First-principles data

BaTi(PO4)2 [C2/m] | r2SCAN meta-GGA | density of states effective mass for electrons: 6.6 mₑ | N_C (300 K): 4.2e+20 per cm³ | gap to the next-higher conduction band: 0.15 eV | m_h*: 2.6 mₑ | hole density-of-states effective mass: 4.7 mₑ | VB effective density of states at 300 K: 2.6e+20 per cm³
CaZnSnF6 [P312] | r2SCAN meta-GGA | density of states effective mass for electrons: 0.70 mₑ | N_C (300 K): 1.5e+19 per cm³ | gap to the next-higher conduction band: 1.73 eV | m_h*: 1.4 mₑ | hole density-of-states effective mass: 2.1 mₑ | VB effective density of states at 300 K: 7.5e+19 per cm³
monoclinic C7H17Br2MnNO4 [No. 4] | r²SCAN+rVV10 | density of states effective mass for electrons: 12 mₑ | N_C (300 K): 9.8e+20 per cm³ | energy offset of the next same-spin conduction band: 0.06 eV | hole density-of-states effective mass: 20 mₑ | VB effective density of states at 300 K: 2.2e+21 per cm³ | energy separation to the next valence band of the same spin: 0.09 eV
tetragonal LiAl2PN4 [No. 121] | r2SCAN meta-GGA | density of states effective mass for electrons: 0.40 mₑ | N_C (300 K): 6.5e+18 per cm³ | gap to the next-higher conduction band: 1.63 eV | m_h*: 1.7 mₑ | hole density-of-states effective mass: 4.6 mₑ | VB effective density of states at 300 K: 2.5e+20 per cm³
orthorhombic Cd2PaNpO8 [No. 65] | r2SCAN meta-GGA | density of states effective mass for electrons: 27 mₑ | N_C (300 K): 3.4e+21 per cm³ | gap to the next-higher conduction band: 0.56 eV | m_h*: 2.0 mₑ | hole density-of-states effective mass: 6.1 mₑ | VB effective density of states at 300 K: 3.7e+20 per cm³
RhSbO4 [Pnc2] | r2SCAN meta-GGA | density of states effective mass for electrons: 2.4 mₑ | N_C (300 K): 9.6e+19 per cm³ | gap to the next-higher conduction band: 0.00 eV | m_h*: 2.4 mₑ | hole density-of-states effective mass: 3.7 mₑ | VB effective density of states at 300 K: 1.8e+20 per cm³
Ba2AuP3 [P21/c] | r²SCAN+rVV10 | density of states effective mass for electrons: 1.3 mₑ | N_C (300 K): 3.9e+19 per cm³ | gap to the next-higher conduction band: 0.00 eV | m_h*: 0.51 mₑ | hole density-of-states effective mass: 0.94 mₑ | VB effective density of states at 300 K: 2.3e+19 per cm³
Sr2CaTi3O9 [Fmm2] | r2SCAN meta-GGA | density of states effective mass for electrons: 2.0 mₑ | N_C (300 K): 7e+19 per cm³ | gap to the next-higher conduction band: 0.00 eV | m_h*: 2.0 mₑ | hole density-of-states effective mass: 4.8 mₑ | VB effective density of states at 300 K: 2.6e+20 per cm³
monoclinic Ca2Ni3O8 [No. 12] | r²SCAN+U | density of states effective mass for electrons: 6.0 mₑ | N_C (300 K): 3.7e+20 per cm³ | gap to the next-higher conduction band: 0.17 eV | m_h*: 3.0 mₑ | hole density-of-states effective mass: 6.4 mₑ | VB effective density of states at 300 K: 4.1e+20 per cm³
tetragonal Rb2TlNpF8 [No. 119] | r2SCAN meta-GGA | density of states effective mass for electrons: 12 mₑ | N_C (300 K): 1e+21 per cm³ | energy offset of the next same-spin conduction band: 0.35 eV | absolute energy difference between the majority- and minority-spin conduction band edges: 1.36 eV | m_h*: 10 mₑ | hole density-of-states effective mass: 7.1 mₑ
orthorhombic Rb2Ag2SeS [No. 38] | r²SCAN+rVV10 | density of states effective mass for electrons: 0.55 mₑ | N_C (300 K): 1e+19 per cm³ | gap to the next-higher conduction band: 0.16 eV | m_h*: 1.4 mₑ | hole density-of-states effective mass: 1.8 mₑ | VB effective density of states at 300 K: 6.3e+19 per cm³
orthorhombic cesium tetrabromomercurate(II) (Cs2HgBr4) [No. 62] | r²SCAN+rVV10 | density of states effective mass for electrons: 0.56 mₑ | N_C (300 K): 1e+19 per cm³ | gap to the next-higher conduction band: 0.21 eV | m_h*: 1.3 mₑ | hole density-of-states effective mass: 3.0 mₑ | VB effective density of states at 300 K: 1.3e+20 per cm³
triclinic Ag2CuPuCl8 [No. 2] | r²SCAN+rVV10 | density of states effective mass for electrons: 19 mₑ | N_C (300 K): 2.1e+21 per cm³ | energy offset of the next same-spin conduction band: 0.13 eV | m_h*: 2.0 mₑ | hole density-of-states effective mass: 2.4 mₑ | VB effective density of states at 300 K: 9.4e+19 per cm³
NaTlPaCl6 [P-31c] | r²SCAN+rVV10 | density of states effective mass for electrons: 18 mₑ | N_C (300 K): 1.9e+21 per cm³ | energy offset of the next same-spin conduction band: 0.00 eV | absolute energy difference between the majority- and minority-spin conduction band edges: 0.35 eV | hole density-of-states effective mass: 22 mₑ | VB effective density of states at 300 K: 2.6e+21 per cm³
Rb3La2SmS6 [C2/m] | r²SCAN+rVV10 | density of states effective mass for electrons: 1.5 mₑ | N_C (300 K): 4.4e+19 per cm³ | gap to the next-higher conduction band: 0.31 eV | m_h*: 1.3 mₑ | hole density-of-states effective mass: 2.4 mₑ | VB effective density of states at 300 K: 9.4e+19 per cm³
monoclinic CaMgAmNbO6 [No. 7] | r2SCAN meta-GGA | density of states effective mass for electrons: 5.4 mₑ | N_C (300 K): 3.1e+20 per cm³ | energy offset of the next same-spin conduction band: 0.00 eV | absolute energy difference between the majority- and minority-spin conduction band edges: 1.58 eV | m_h*: 4.6 mₑ | hole density-of-states effective mass: 2.6 mₑ
monoclinic YAsP4 [No. 11] | r2SCAN meta-GGA | density of states effective mass for electrons: 0.67 mₑ | N_C (300 K): 1.4e+19 per cm³ | gap to the next-higher conduction band: 0.80 eV | m_h*: 0.95 mₑ | hole density-of-states effective mass: 0.93 mₑ | VB effective density of states at 300 K: 2.2e+19 per cm³
monoclinic KDy(SO4)2·H2O [No. 14] | r2SCAN meta-GGA | density of states effective mass for electrons: 0.61 mₑ | N_C (300 K): 1.2e+19 per cm³ | gap to the next-higher conduction band: 0.04 eV | m_h*: 28 mₑ | hole density-of-states effective mass: 17 mₑ | VB effective density of states at 300 K: 1.8e+21 per cm³
C14H17N3O2 [P-1] | r²SCAN+rVV10 | density of states effective mass for electrons: 12 mₑ | N_C (300 K): 1e+21 per cm³ | gap to the next-higher conduction band: 0.01 eV | m_h*: 8.4 mₑ | hole density-of-states effective mass: 8.0 mₑ | VB effective density of states at 300 K: 5.7e+20 per cm³
monoclinic silyl fluoride (SiH3F) [No. 14] | r²SCAN+rVV10 | density of states effective mass for electrons: 1.4 mₑ | N_C (300 K): 4.1e+19 per cm³ | gap to the next-higher conduction band: 0.58 eV | m_h*: 4.9 mₑ | hole density-of-states effective mass: 5.9 mₑ | VB effective density of states at 300 K: 3.6e+20 per cm³
NaOH [P21/m] | r²SCAN+rVV10 | density of states effective mass for electrons: 0.47 mₑ | N_C (300 K): 8.1e+18 per cm³ | m_h*: 2.2 mₑ | hole density-of-states effective mass: 4.2 mₑ | VB effective density of states at 300 K: 2.2e+20 per cm³ | energy spacing of the two uppermost valence bands: 0.11 eV
rhombohedral RbNa2UBr6 [No. 146] | r²SCAN+U | density of states effective mass for electrons: 6.7 mₑ | N_C (300 K): 4.4e+20 per cm³ | energy offset of the next same-spin conduction band: 0.00 eV | absolute energy difference between the majority- and minority-spin conduction band edges: 0.20 eV | hole density-of-states effective mass: 30 mₑ | VB effective density of states at 300 K: 4.1e+21 per cm³
trigonal BaCoRuO6 [No. 149] | r²SCAN+U | density of states effective mass for electrons: 3.1 mₑ | N_C (300 K): 1.4e+20 per cm³ | energy offset of the next same-spin conduction band: 0.00 eV | m_h*: 2.2 mₑ | hole density-of-states effective mass: 3.3 mₑ | VB effective density of states at 300 K: 1.5e+20 per cm³
monoclinic Ba3Y2MoO9 [No. 15] | r2SCAN meta-GGA | density of states effective mass for electrons: 3.5 mₑ | N_C (300 K): 1.7e+20 per cm³ | gap to the next-higher conduction band: 0.01 eV | m_h*: 5.4 mₑ | hole density-of-states effective mass: 10 mₑ | VB effective density of states at 300 K: 7.9e+20 per cm³